First-principles data

Ti₅V₂C₃ in #166, C-site O (site 1 of 2), sublattice concentration 1/12 by HSE06 (remark: doubtful: the cells may differ in a second way, such as a distortion that only some of them made, so their differences needn't come from the stated change) -> D(E) averaged from about 0.4 eV below to about 0.4 eV above EF 0.508 states/eV per atom
HfNb₃CN₂ in #5, Nb-site Sb (site 3 of 3), sublattice concentration 1/15 by HSE06 -> D(E) averaged from about 0.4 eV below to about 0.4 eV above EF 0.298 states/eV per atom
Y6Ir3CoNi2Zn3 in Imm2 by PBEsol -> D(E) averaged from about 0.4 eV below to about 0.4 eV above EF 0.663 states/eV per atom, ΔE_mix vs. Imm2 Y₂IrCoZn and Imm2 Y₂IrNiZn -0.017 meV per atom
TaS₂ in #166 by LDA (VWN) -> D(E) averaged from about 0.4 eV below to about 0.4 eV above EF 0.473 states/eV per atom
Hf₄NbC₅ in #12, Hf-site Ti (site 1 of 2), sublattice concentration 1/12 by HISS -> D(E) averaged from about 0.4 eV below to about 0.4 eV above EF 0.143 states/eV per atom
ScV₃B₈ in #191, neutral missing Sc atom, 48-atom host supercell by HSEsol -> D(E) averaged from about 0.4 eV below to about 0.4 eV above EF 0.240 states/eV per atom
WIr₂Co in #40 by r2SCAN -> D(E) averaged from about 0.4 eV below to about 0.4 eV above EF 0.505 states/eV per atom, spin polarization P close to the Fermi level 3.82 %, largest atomic spin magnetic moment 1.423 Bohr magnetons
FeCo₄Ir₇ in #10 by PBEsol -> D(E) averaged from about 0.4 eV below to about 0.4 eV above EF 1.270 states/eV per atom, spin polarization P close to the Fermi level -0.86 %, isotropic shear modulus μ (Hill approximation) 180.2 GPa, VRH Young's modulus 450.2 GPa, Γ-point frequency of the computational cell's topmost phonon branch 258.1 cm^-1, largest atomic spin magnetic moment 2.314 Bohr magnetons
D022 TaAl₃ in #139, Ta-site Na, sublattice concentration 1/9 by PBEsol -> D(E) averaged from about 0.4 eV below to about 0.4 eV above EF 0.221 states/eV per atom
Sr3Si5 in P31m, neutral H interstitial, 24-atom cell by optB88-vdW -> D(E) averaged from about 0.4 eV below to about 0.4 eV above EF 0.315 states/eV per atom
ZrNbMn₄ in #216, Nb-site Ti, sublattice concentration 1/4 by r2SCAN (remark: doubtful) -> D(E) averaged from about 0.4 eV below to about 0.4 eV above EF 0.932 states/eV per atom, spin polarization P close to the Fermi level 20.59 %, total magnetization of the cell 21.67 Bohr magnetons, largest atomic spin magnetic moment 1.997 Bohr magnetons
YPtSi₂ in #11, neutral missing Si atom (4-fold site), 32-atom host supercell by r²SCAN+SOC -> D(E) averaged from about 0.4 eV below to about 0.4 eV above EF 0.359 states/eV per atom
TaMoFe₄ in #164 by HSE06 -> D(E) averaged from about 0.4 eV below to about 0.4 eV above EF 0.447 states/eV per atom, spin polarization P close to the Fermi level 26.91 %, largest atomic spin magnetic moment 2.979 Bohr magnetons
TiWAg₃Al₃ in #47 by AM05 -> D(E) averaged from about 0.4 eV below to about 0.4 eV above EF 0.691 states/eV per atom
ZrMnZn₂Cu₂ in #44 by HSEsol -> D(E) averaged from about 0.4 eV below to about 0.4 eV above EF 0.436 states/eV per atom, spin polarization P close to the Fermi level -71.65 %, largest atomic spin magnetic moment 4.229 Bohr magnetons
2H-NbS₂ in #194 by LDA -> D(E) averaged from about 0.4 eV below to about 0.4 eV above EF 0.720 states/eV per atom
PdAl₃ in #62, neutral missing Al atom (site 1 of 2), 32-atom host supercell by PBEsol -> D(E) averaged from about 0.4 eV below to about 0.4 eV above EF 0.308 states/eV per atom
MoMnIr₂ in #123, neutral N in an interstitial position, 32-atom host supercell by r2SCAN (remark: doubtful) -> D(E) averaged from about 0.4 eV below to about 0.4 eV above EF 0.636 states/eV per atom, spin polarization P close to the Fermi level -1.28 %, total magnetization of the cell 11.07 Bohr magnetons, largest atomic spin magnetic moment 2.747 Bohr magnetons
BaGaP2O8 in C2/m by HSE12s -> D(E) averaged from about 0.4 eV below to about 0.4 eV above EF 0.478 states/eV per atom
Mo2VO6 in P42/mnm, neutral Mo-on-V antisite, 36-atom cell by LDA -> D(E) averaged from about 0.4 eV below to about 0.4 eV above EF 0.506 states/eV per atom, spin polarization P close to the Fermi level 11.67 %, total magnetization of the cell 2.566 Bohr magnetons, largest atomic spin magnetic moment 1.054 Bohr magnetons
ScRuGa₃ in #221 by r2SCAN -> D(E) averaged from about 0.4 eV below to about 0.4 eV above EF 0.337 states/eV per atom
ordered Ta₀.₂Nb₁.₈C in #156, C-site B (site 2 of 5), dopant: B, 20% by AM05 -> D(E) averaged from about 0.4 eV below to about 0.4 eV above EF 0.548 states/eV per atom
Au₁₆Al₇Ge in #123, widely separated impurity pair by r²SCAN+D3(BJ) -> D(E) averaged from about 0.4 eV below to about 0.4 eV above EF 0.233 states/eV per atom, pair binding energy (negative = bound) 0.026 eV
Y₂RuCoSi₂ in #115, neutral antisite Si on the Co sublattice, 24-atom host supercell by r2SCAN -> D(E) averaged from about 0.4 eV below to about 0.4 eV above EF 0.601 states/eV per atom
Sc₄Rh₂CoNi in #12 by PBEsol -> D(E) averaged from about 0.4 eV below to about 0.4 eV above EF 0.583 states/eV per atom
YCrFeCoC in #47 by PBEsol -> D(E) averaged from about 0.4 eV below to about 0.4 eV above EF 1.001 states/eV per atom, spin polarization P close to the Fermi level -8.92 %, largest atomic spin magnetic moment 1.346 Bohr magnetons, ΔE_mix vs. P4/mmm YFe₂CoC and P4/mmm YCr₂CoC 2.805 meV per atom
MgCoPd₆ in #123, Pd-site Pt (next to 4 Mg and 8 Pd), sublattice concentration 1/24 by PBEsol -> D(E) averaged from about 0.4 eV below to about 0.4 eV above EF 1.108 states/eV per atom, spin polarization P close to the Fermi level -33.62 %, total magnetization of the cell 12.86 Bohr magnetons, largest atomic spin magnetic moment 2.076 Bohr magnetons
Co₅Ag₃ in #156 by HSE06 (remark: doubtful: the cells may be in different spin or electronic states, so their differences needn't come from the stated change) -> D(E) averaged from about 0.4 eV below to about 0.4 eV above EF 0.309 states/eV per atom, spin polarization P close to the Fermi level -25.18 %, largest atomic spin magnetic moment 2.297 Bohr magnetons
Hf₄ZnN₂S in #187, N-site O, sublattice concentration 1/8 by r2SCAN -> D(E) averaged from about 0.4 eV below to about 0.4 eV above EF 0.314 states/eV per atom
Au8Ga3Sn2 in C2/m by PBEsol -> D(E) averaged from about 0.4 eV below to about 0.4 eV above EF 0.310 states/eV per atom, isotropic shear modulus μ (Hill approximation) 23.88 GPa, VRH Young's modulus 65.68 GPa, ν_VRH 0.375, aggregate compressional wave velocity VP 3.051 km/s, transverse sound velocity vt of the polycrystalline aggregate 1.363 km/s
ordered Ba₀.₅Sr₁.₅Si₃ in #38 by LDA -> D(E) averaged from about 0.4 eV below to about 0.4 eV above EF 0.472 states/eV per atom
Sc2NO in C2/c by HSE06 -> D(E) averaged from about 0.4 eV below to about 0.4 eV above EF 0.215 states/eV per atom